Calculated properties

Mn at the Σ27 (115)[1-10] symmetric tilt grain boundary in fcc Cu, substituting for Cu 0.3 Å from the boundary plane, one solute atom per 1.00 nm²
functional: r²SCAN
remark: this method missed its lab check
segregation energy relative to a substitutional site in bulk Cu (negative = favorable segregation): 0.01 eV